Compound, Method, Shear modulus [GPa], Young's modulus [GPa], Poisson ratio, Density [g/cm³], Hydrostatic bulk modulus [GPa], Universal anisotropy index
kieserite-type ZnSeO4·H2O, r²SCAN, 24.2, 63.3, 0.31, 3.90, 49.9, 0.96